Calculated properties

We ran DFT (PBEsol) on LaMg₆Al₂ in P4/mmm, tetragonal (remark: without LO-TO splitting) and found that its highest-frequency Γ mode without LO–TO splitting is 374 cm⁻¹.
We ran DD-r²SCANH on ordered Hf₀.₅Zr₀.₅O₂ in I4̄m2, tetragonal and found that its theoretical band gap Eg is 6.69 eV.
When CaMg₂SeS₂ in Immm, orthorhombic is calculated with SCAN+rVV10 (remark: doubtful), the electron effective mass m* is 0.46 m_e.
We ran DFT (PBEsol) on BaPdO3 in P63mc (remark: without LO-TO splitting) and found that its highest-frequency Γ mode without LO–TO splitting is 600 cm⁻¹.
We ran DFT (r2SCAN) on ZrNbSe4 in P2/m and found that its electronic DOS in a window of about ±0.2 eV centered on the Fermi energy is 0.428 states/eV per atom.
When MgGeBi₂ in I4̄2d, tetragonal is calculated with PET-OMat-S (machine-learned potential) (remark: without LO-TO splitting), the highest-frequency Γ mode without LO–TO splitting is 218 cm⁻¹.
We ran PET-OMAD-S (machine-learned potential) on Mg₆IrRh₂ in P3̄m1, trigonal and found that its min. optical phonon freq. at Γ (imag. as negative) is 71.06 cm⁻¹.
We ran DFT (PBEsol) on BiSeO in I4/mmm, tetragonal (at 2 GPa) (remark: without LO-TO splitting) and found that its highest-frequency Γ mode without LO–TO splitting is 399 cm⁻¹.
When BaCaIr2N2 in P-4m2 is calculated with DFT (PBEsol), the electronic DOS in a window of about ±0.2 eV centered on the Fermi energy is 0.321 states/eV per atom, the GH is 54.96 GPa, the VRH-averaged elastic modulus E is 143.2 GPa, the c11 is 392.3 GPa, the c12 is 56.80 GPa and the c13 is 57.33 GPa.
We ran hybrid DFT (HSE06) on Na2CuAs in Cmcm (+1% uniaxial strain along [001]) and found that its d_max from As to its first coordination shell is 2.338 Å and its mean transverse strain ε_trans is -0.258 %.
When Ba4As2HBr in R-3m is calculated with rev-vdW-DF2 (remark: doubtful), the directionally averaged hole effective mass (harmonic mean) is 1.492 m_e.
When La₂Pt₂SbP in P3m1, trigonal is calculated with hybrid DFT (HSE06), the theoretical band gap Eg is 0.00 eV.
We ran hybrid DFT (HSE06) on V₅RhSi₂ in P4̄m2, tetragonal (on the lattice of V5RhGa2) and found that its theoretical band gap Eg is 0.00 eV.
When SrSn5Te6 in C2/m is calculated with hybrid DFT (HSE06), the electron effective mass m* is 0.14 m_e.
When Pb₄Cd₂S₃Se₃ in C2/m, monoclinic (+0.75% uniaxial strain along [010]) is calculated with PET-OMat-S (machine-learned potential), the volume per atom is 26.5 Å^3/atom.
When Sr₂AuN in R3̄m, rhombohedral is calculated with DFT (PBEsol) (remark: doubtful), the electron effective mass m* is 0.14 m_e.